Calculated properties

At the r²SCAN+rVV10 level, C12H19BiCl2N2 [P-1] shows a bismuth electric field gradient (V_zz) of -131 ×10²¹ V/m², an electric field gradient asymmetry η at the bismuth nucleus of 0.08, a size of the Bi NMR quadrupolar coupling C_Q of 1341 MHz and a highest Bi NQR frequency of 223 MHz.